Relaxed structures from a DFT study of interstitial Cu in Mg3CdTe4 (P-43m)

They can include metastable forms and reference structures, such as a clean host or a free molecule. Learned potentials proposed many of the starting structures, and made any amorphous part.

A periodic cell (Cd6CuMg18Te24, charge +2, net moment 1 μB), relaxed in HSE06:
49
Lattice="6.4584 -6.4584 6.4584 6.4584 -6.4584 -6.4584 6.4584 12.9167 0" pbc="T T T"
Te 8.141 -4.766 -4.798
Te 11.234 -1.686 -4.798
Te 11.292 4.851 -4.782
Mg 9.706 -6.529 -3.242
Mg 6.368 -3.214 -3.24
Cu 9.7 -3.242 -3.214
Mg 9.668 0.078 -3.245
Mg 12.914 3.229 -3.208
Mg 9.66 6.472 -3.208
Te 8.115 -1.663 -1.659
Te 4.844 1.61 -1.666
Te 11.287 -11.25 -1.614
Te 8.091 -8.085 -1.632
Te 11.263 -4.796 -1.65
Te 1.657 -1.638 -1.612
Te 14.557 -1.623 -1.628
Te 11.285 1.626 -1.628
Te 8.093 4.791 -1.62
Te 11.28 8.083 -1.623
Mg 3.232 3.23 -0.127
Cd 6.549 6.531 -0.086
Mg 16.157 -3.196 0.011
Cd 6.407 0.042 0.046
Cd 12.933 0.014 -0.002
Mg 9.712 3.23 0.014
Mg 16.12 3.23 0.012
Cd 12.904 6.44 -0.001
Mg 9.678 9.655 0.014
Cd 12.982 -6.515 0.055
Mg 9.686 -3.228 0.066
Te 11.255 -8.067 1.614
Te 8.076 -4.838 1.629
Te 14.538 -4.789 1.613
Te 4.834 -1.664 1.615
Te 11.296 -1.615 1.629
Te 8.115 1.612 1.614
Te 14.538 1.637 1.649
Te 11.293 4.824 1.651
Te 8.079 8.069 1.677
Mg 9.667 -6.454 3.22
Mg 6.464 -3.24 3.216
Mg 12.907 -3.215 3.217
Mg 9.707 0.004 3.22
Mg 6.543 3.217 3.219
Mg 12.913 3.229 3.249
Mg 9.718 6.454 3.25
Te 8.077 -1.612 4.789
Te 11.264 1.636 4.851
Cd 12.832 6.378 6.371

A periodic cell (Cd6CuMg18Te24, charge +2, net moment 1 μB), relaxed in DD-RSH-CAM:
49
Lattice="6.4584 -6.4584 6.4584 6.4584 -6.4584 -6.4584 6.4584 12.9167 0" pbc="T T T"
Te 8.123 -4.787 -4.809
Te 11.251 -1.666 -4.809
Te 11.284 4.842 -4.783
Mg 9.704 -6.524 -3.243
Mg 6.377 -3.217 -3.241
Cu 9.7 -3.242 -3.218
Mg 9.671 0.072 -3.246
Mg 12.914 3.229 -3.212
Mg 9.663 6.468 -3.21
Te 8.105 -1.65 -1.653
Te 4.836 1.619 -1.664
Te 11.283 -11.252 -1.619
Te 8.095 -8.092 -1.636
Te 11.274 -4.809 -1.644
Te 1.657 -1.642 -1.618
Te 14.562 -1.629 -1.632
Te 11.281 1.633 -1.631
Te 8.096 4.792 -1.625
Te 11.273 8.088 -1.626
Mg 3.231 3.229 -0.11
Cd 6.541 6.526 -0.077
Mg 16.155 -3.202 0.01
Cd 6.41 0.042 0.043
Cd 12.932 0.013 -0.009
Mg 9.707 3.229 0.012
Mg 16.125 3.231 0.01
Cd 12.905 6.441 -0.008
Mg 9.68 9.662 0.013
Cd 12.979 -6.513 0.05
Mg 9.686 -3.228 0.05
Te 11.254 -8.075 1.621
Te 8.082 -4.832 1.639
Te 14.544 -4.789 1.619
Te 4.829 -1.663 1.62
Te 11.289 -1.622 1.639
Te 8.116 1.621 1.621
Te 14.542 1.64 1.653
Te 11.289 4.822 1.655
Te 8.088 8.078 1.676
Mg 9.673 -6.458 3.223
Mg 6.459 -3.234 3.22
Mg 12.911 -3.221 3.218
Mg 9.702 0.009 3.223
Mg 6.534 3.218 3.218
Mg 12.913 3.23 3.25
Mg 9.713 6.458 3.248
Te 8.087 -1.621 4.79
Te 11.265 1.641 4.845
Cd 12.84 6.383 6.381

A periodic cell (Cd6CuMg18Te24, charge +1), relaxed in DD-RSH-CAM:
49
Lattice="6.4584 -6.4584 6.4584 6.4584 -6.4584 -6.4584 6.4584 12.9167 0" pbc="T T T"
Te 8.102 -4.808 -4.817
Te 11.269 -1.646 -4.818
Te 8.089 1.664 -4.836
Te 11.279 4.832 -4.795
Mg 9.687 -6.515 -3.236
Mg 6.393 -3.226 -3.234
Cu 9.701 -3.246 -3.23
Mg 9.69 0.065 -3.237
Mg 12.915 3.229 -3.222
Mg 9.672 6.467 -3.22
Te 11.276 -4.816 -1.652
Te 8.105 -1.644 -1.66
Te 4.829 1.628 -1.659
Te 11.28 -11.262 -1.625
Te 1.648 -1.64 -1.626
Te 14.564 -1.629 -1.632
Te 11.285 1.641 -1.63
Te 8.098 4.804 -1.63
Te 14.55 4.817 -1.635
Te 11.271 8.09 -1.63
Mg 3.23 3.228 -0.058
Cd 6.524 6.511 -0.054
Cd 12.977 -6.512 0.049
Mg 9.686 -3.229 0.049
Mg 16.159 -3.204 0.003
Cd 6.413 0.043 0.043
Cd 12.929 0.009 -0.001
Mg 9.708 3.237 0.008
Mg 16.124 3.223 0.006
Cd 12.907 6.446 -0.003
Mg 9.674 9.665 0.006
Te 11.257 -8.08 1.625
Te 8.085 -4.828 1.632
Te 4.826 -1.658 1.623
Te 11.286 -1.627 1.632
Te 8.114 1.627 1.626
Te 14.547 1.64 1.65
Te 11.285 4.821 1.65
Te 8.095 8.086 1.663
Mg 9.668 -6.455 3.227
Mg 6.458 -3.241 3.223
Mg 12.912 -3.213 3.224
Mg 9.706 0.004 3.227
Mg 6.518 3.231 3.226
Mg 12.915 3.23 3.239
Mg 9.704 6.456 3.239
Te 8.093 -1.63 4.796
Te 11.272 1.639 4.836
Cd 12.856 6.398 6.404

A periodic cell (Cd6CuMg18Te24, charge -1), relaxed in DD-RSH-CAM with forces of up to 0.14 eV/Å left:
49
Lattice="6.4584 -6.4584 6.4584 6.4584 -6.4584 -6.4584 6.4584 12.9167 0" pbc="T T T"
Te 8.154 1.584 -4.904
Te 11.314 4.757 -4.852
Te 8.025 -4.806 -4.776
Te 11.217 -1.591 -4.764
Cu 10.613 -4.143 -4.134
Mg 9.823 -6.573 -3.363
Mg 12.973 3.171 -3.271
Mg 9.695 6.389 -3.279
Mg 6.497 -3.144 -3.142
Mg 9.559 -0.063 -3.129
Te 4.855 1.57 -1.892
Te 8.145 -8.129 -1.706
Te 14.568 -1.717 -1.689
Te 11.322 1.599 -1.71
Te 8.121 4.732 -1.68
Te 11.285 8.021 -1.715
Te 8.147 11.225 -1.664
Te 11.238 -4.804 -1.56
Te 7.918 -1.497 -1.494
Cd 6.495 -6.489 -0.077
Mg 16.192 -3.279 -0.06
Mg 9.577 -3.131 -0.059
Cd 12.931 -0.047 -0.074
Mg 3.363 3.069 -0.097
Mg 16.162 3.168 -0.064
Cd 12.948 -6.523 -0.035
Mg 9.789 3.192 -0.042
Cd 6.499 6.345 -0.012
Mg 9.701 9.557 -0.043
Cd 6.51 12.846 -0.011
Cd 5.596 0.825 0.852
Te 11.298 -8.179 1.56
Te 8.105 -4.873 1.57
Te 4.858 -1.912 1.61
Te 11.32 -1.664 1.574
Te 8.343 1.572 1.607
Te 14.574 1.579 1.585
Te 11.359 4.79 1.604
Te 8.12 7.983 1.62
Mg 9.697 -6.528 3.102
Mg 12.957 -3.284 3.096
Mg 6.561 3.063 3.101
Mg 6.523 -3.333 3.237
Mg 9.772 -0.083 3.237
Mg 12.959 3.17 3.206
Mg 9.734 6.371 3.215
Te 8.148 -1.71 4.817
Te 11.361 1.567 4.824
Te 11.318 8.001 4.82

A periodic cell (Cd6CuMg18Te24, net moment 1 μB), relaxed in DD-RSH-CAM:
49
Lattice="6.4584 -6.4584 6.4584 6.4584 -6.4584 -6.4584 6.4584 12.9167 0" pbc="T T T"
Te 8.064 -4.848 -4.859
Te 8.11 1.636 -4.791
Te 11.263 4.795 -4.821
Mg 9.67 -6.463 -3.228
Mg 6.452 -3.234 -3.229
Cu 9.668 -3.236 -3.234
Mg 12.92 -3.219 -3.224
Mg 9.697 0.006 -3.215
Mg 6.463 3.234 -3.228
Mg 12.916 3.226 -3.233
Mg 9.696 6.458 -3.24
Te 4.807 1.653 -1.653
Te 8.119 4.812 -1.659
Te 4.823 -4.821 -1.638
Te 11.297 -4.843 -1.614
Te 8.07 -1.614 -1.61
Te 14.555 -1.636 -1.638
Te 11.288 1.637 -1.629
Te 14.547 4.82 -1.635
Cd 6.503 6.512 -0.065
Cd 6.46 -6.452 -0.008
Mg 3.237 -3.226 -0.002
Mg 9.688 -3.222 0.011
Mg 16.134 -3.238 -0.001
Cd 12.927 0 -0.001
Mg 3.224 3.227 -0.013
Mg 9.697 3.239 0
Mg 16.14 3.226 0
Cd 12.963 -6.508 0.053
Cd 6.41 0.055 0.061
Te 8.097 -4.817 1.633
Te 11.284 -1.635 1.635
Te 14.558 1.633 1.635
Te 4.839 4.842 1.609
Te 11.281 4.834 1.631
Te 8.105 8.118 1.632
Te 11.267 -8.115 1.655
Te 4.804 -1.64 1.666
Te 8.109 1.666 1.659
Mg 9.684 -6.459 3.226
Mg 6.458 -3.234 3.231
Mg 9.693 0.004 3.226
Mg 12.914 3.231 3.206
Mg 9.677 6.46 3.213
Te 8.111 -1.649 4.802
Te 11.264 1.665 4.794
Te 14.571 4.794 4.792
Te 11.255 8.107 4.798
Cd 12.86 6.393 6.386
